Within r2SCAN+U, Li₂MoO₆Ti in R3, rhombohedral is found to have a crystal density of 4.21 g/cm^3.
Within r2SCAN+rVV10, Ca$_3$ThTl$_2$Pb$_6$ in P$\bar{3}$m1 is found to have a crystal density of 9.01 g/cm^3, a cohesion energy of 3.36 eV atom⁻¹ and a DOS(E$_F$) of 0.087 per eV per atom.